DFT results

| crystal | case | theory | remark | result |
|---|---|---|---|---|
| Si adatom on Ni/Si-terminated δ-Ni2Si(001) | ideal cut, lowest-energy termination | RPBE + transition-state theory with r2SCAN vibrations | the same calculation in r2SCAN missed its lab check on pure metals' adatoms; its lowest form is Ni vacancy plus Si adatom plus Ni adatom; this ideal face wouldn't be stable in equilibrium | decimal logarithm of the defect diffusivity in cm²/s for surface migration along [010] at 300 °C -6.8; log₁₀ δD (surface mass transport, cm³/s, 100 °C, along [010], stoichiometric) -26.6; log₁₀ δD (surface mass transport, cm³/s, 300 °C, along [010], stoichiometric) -20.9; log₁₀ δD (surface mass transport, cm³/s, 400 °C, along [010], stoichiometric) -19.3 |
| Mo monovacancy on the mixed Mo–Si termination of C11b MoSi2(110) | ideal cut | r2SCAN + transition-state theory with r2SCAN vibrations | this method missed its lab check on pure metals' adatoms; a lower path may exist; uses lower magnetic states in which it wasn't relaxed; this ideal face wouldn't be stable in equilibrium | log10 D_defect (cm²/s) at 300 °C, ⊥ [-110] -22.9 |
| the Ti adatom on Si-terminated C54 TiSi2(011) | top atoms shifted to the lowest form found in the cut's own cell, with a the shortest axis and c the longest | RPBE + transition-state theory with r2SCAN vibrations | the same calculation in r2SCAN missed its lab check on pure metals' adatoms; its lowest form is Si vacancy plus Si adatom plus Ti adatom; a lower path may exist; a lower form of the defect may exist; uses lower magnetic states in which it wasn't relaxed; this form of the face wouldn't be stable in equilibrium | log10 D_defect (cm²/s) at 300 °C, ⊥ [-100] -12.9; log₁₀ δD (surface mass transport, cm³/s, 100 °C, across [-100], stoichiometric) -32.3; log₁₀ δD (surface mass transport, cm³/s, 300 °C, across [-100], stoichiometric) -24.5; log₁₀ δD (surface mass transport, cm³/s, 400 °C, across [-100], stoichiometric) -22.3 |